First-principles data

HgTlSbTe3 (space group Cmc21)
functional: G0W0@r2SCAN
computed direct–fundamental quasiparticle gap difference (G₀W₀, electron–hole interaction neglected): 0.23 eV

Cu2ZnSnSeS3 (space group P1)
functional: r²SCAN
V/N: 20.6 Å³/atom

Sr2Fe2O5 (space group Fmmm)
functional: r2SCAN+U
ΔHf: -2.39 eV atom⁻¹
experimental value: Sr2Fe2O5 (Ima2): formation enthalpy = -509.6 kcal/mol (298 K)

CsLiCdTe2 (space group I-4m2)
functional: HSE06
computed Eg^dir: 2.42 eV
computed band gap including spin-orbit coupling: 2.15 eV

GaNiV6 (space group Pm-3), (2 1 0) facet
functional: r²SCAN
work function Φ: 4.25 eV

coesite (SiO2) (space group C2/c), (0 0 1) facet
functional: r²SCAN
remark: may be polar
surface energy σ: 2.22 J/m^2
experimental value: SiO2 (phase not stated): mean surface energy = 0.2577 J/m² (powder, filler surface in air, sum of dispersion and polar components, gravimetric wetting measurement)

cubic K2CsSb, (3 1 1) facet
functional: r2SCAN+rVV10
surface energy σ: 0.41 J/m^2

CoTaTe2 (space group P21/c), double counting: fixed, bands: r2scan, kelvin: 600
functional: r2SCAN+DMFT at 600 K with a fixed double counting
share of the density of states projected onto magnetic ions at the poorer gap edge in dynamical mean-field theory (0 if there is no gap or a wide band sets it): 0.00 %